DFT results

With LDA, we obtain for charge-compensated Al/Ce co-doped polar orthorhombic HfO2 (Pca2_1) with Al on 6.25% and Ce on 3.12% of cation sites and vacancies on 1.56% of O sites (stress-free, single Hf29Al2CeO63 special quasirandom structure, lowest-barrier path found without constraints for polarization reversal in 32 formula units) (remark: not checked against measurements) a transition-state energy for polarization switching, relative to the initial polar state of 37.4 meV per formula unit.
With r2SCAN, we obtain for a F_i center in C (Fd-3m, cubic) (remark: the spin is unsure; a lower state may be missing) an unpaired electron count at charge +1 of 0.0, an unpaired electron count at charge 0 of 1, an unpaired electron count at charge -1 of 0.0 and a μ_F in the PAW sphere at defect charge state q = 0 of 0.04 Bohr magnetons.
Calculations on the reaction EtI → C2H5* + I* (EtI = iodoethane) on clean (110) surface of molybdenum (lateral cell area: 1.12 nm²) with RPBE//r2SCAN+rVV10 (remark: not checked against measurements) yield an energy of the adsorbed products relative to the separated reactants of -2.08 eV.
Calculations on adsorbed F2 on β-Si3N4(0001) terminated with 6.0 F plus 6.0 NH per nm² (coverage 0.67 per nm², reacted: split into F (on N) and F (on Si), 1 F-F bond opened) with ωB97M-V//r2SCAN+rVV10 (remark: not checked against measurements; other products may be lower) yield a reactive adsorption energy from the gas (negative if exothermic) of -2.31 eV.
Calculations on Zn adatom on free-standing graphene with a divacancy having 4 edge C atoms substituted by O (at its adsorption site) with r2SCAN+rVV10 (remark: this method missed its lab check) yield a normal distance to the central plane of the 2D layer of 2.85 Å.
Calculations on an O atom (bonded to 3 Ga at 1.87 to 1.92 Å) in a-InGaZnO (In:Ga:Zn = 1:1:4) (pristine structure from quench run 3) with r2SCAN with semicore states (remark: such values missed their lab check; a learned potential made the glass) yield a ¹⁷O QCC (C_Q) of 5.38 MHz.
Calculations on the reaction Mo(MeCp)(CO)2(NO) → Mo(MeCp)(CO)(NO)* + CO (Mo(MeCp)(CO)2(NO) = dicarbonyl(methylcyclopentadienyl)(nitrosyl)molybdenum) at a full inhibitor layer of (dimethylamino)trimethylsilane (bound by SiMe3(NMe2) + H* → SiC3H9* + C2H7N; 2.7 per nm²), less one molecule per cell, on amorphous Al2O3 with 7.2 OH per nm² (1.11 nm² cell, gas at 10 Pa) with transition-state theory on rev-vdW-DF2//r2SCAN+rVV10 (remark: not checked against measurements; from a constrained structure, not a true saddle; one patch of a glass that a learned potential made; the slab has a lower form; the true top may be higher; with estimated vibrations) yield a log10 of the site-normalized net reaction rate in s⁻¹ at 150 °C, with competing channels neglected of -5.0, a log10 of the site-normalized net reaction rate in s⁻¹ at 250 °C, with competing channels neglected of -4.6 and a log10 of the site-normalized net reaction rate in s⁻¹ at 350 °C, with competing channels neglected of -4.2.
Calculations on the aqueous conversion of [Zn(C3H10N2)(H2O)4]²⁺ (octahedral, singlet, ligand bound by 2 amine N) to [Zn(C3H10N2)(H2O)2]²⁺ (tetrahedral, singlet, ligand bound by 2 amine N) (balanced by liquid water; ligand, in any protonation state: 1,3-diaminopropane) with r2SCAN-D4/SMD//B3LYP-D4 with no outer waters (remark: not checked against measurements) yield a Gibbs energy change under standard-state conditions at 25 °C of 11.0 kJ/mol.
Calculations on a Zn atom (neighbours O at 1.89, 1.96 and 2.01 Å; nearest metal In at 2.86 Å; 2.28 Å from the defect) at an O vacancy (charge +1; the missing O was bonded to 4 Zn; nearest metals Zn at 1.9 Å, Zn at 2.1 Å, Zn at 2.3 Å, Zn at 2.4 Å and Zn at 3.4 Å) in amorphous In-Zn oxide (In:Zn = 1:3) with LAK on r2SCAN geometries (remark: a learned potential made the glass; the structure isn't a minimum in HSE06; it may ionize in a larger cell; this form is never the stable one in HSE06) yield a s-like net spin within the atom's PAW radius of 0.004 electrons, an atomic p spin population (PAW sphere) of 0.011 electrons and a net spin of d character in the atom's projector augmented-wave sphere of 0.010 electrons.
Calculations on an O atom (in C7H12HfNO2; bonded to O and Hf) of the adsorbed product of the step O-Hf(C5H5)(NMe2)2* + H2O2 → O-Hf(C5H5)(NMe2)(OOH)* + HNMe2 (earlier: HfCp(NMe2)3 binds at O-H and loses NMe2 as HNMe2) on silanol-terminated SiO2 (α-cristobalite, (101) face) with 4.9 single ≡Si–OH sites per nm² (areal coverage of 0.61 per square nanometer) with r2SCAN on r2SCAN+rVV10 geometries (remark: the product may have lower forms; less sure, as electrons probably drifted into a level that the hole pulls down) yield a Bader charge of O with the core hole (hole charge included) of -0.31 e and a gain in QTAIM electron population of the adsorbate due to the core hole (exaggerates the charge transfer) of 0.12.
With PBEsol ΔSCF on r2SCAN+rVV10 geometries, we obtain for a surface Co atom (bonded to 9 Co, and to Al of the adsorbate; level with the adsorbate-free surface's top heavy atom; one of 3 alike) beside reacted AlEt3 (split into C4H10Al (on Co) and C2H5 (on Co)) on pristine cobalt (0001) substrate (areal coverage of 1.19 per square nanometer) (remark: its lab check passed, but had no case like this; other products may be lower; about the mean of a spin-split line) a Co 2p3/2 BE shift from the substrate signal of -0.14 eV.
With ωB97X-D3(BJ), we obtain for gaseous Si(OMe)2 (name: dimethoxosilicon) a ZPVE of 2.330 eV.